PBEsol gives the band of the O-H stretch of OH bonded to Sn (3 modes per cell) at the reacting site before the step Sn-O-H* + HfCl4 → Sn-O-HfCl3* + HCl (earlier: SnCl4 binds at O-H and loses Cl as HCl, then H2O replaces the grafted group's Cl with OH, releasing HCl (three times)) on α-cristobalite SiO2(101) surface with 4.9 single silanol groups per nm² (1.6 nm² cell) (remark: not checked against measurements; rough, from few k-points) an absolute IR intensity A per cell (E ∥ surface, both directions summed) of 150 km/mol.